Computed values

Within DFT-LDA, cubic MnCu2Ga (Fm-3m) (started as I4/mmm) is found to have a net spin moment of 0.84 μB/atom.